First-principles data

alpha-quartz SiO2 in P3_221, no. 154, O self-interstitial complexed with an O self-interstitial, C1 geometry, q = 0; PBEsol at r²SCAN's lattice; O–O bond length at the defect 1.215 Å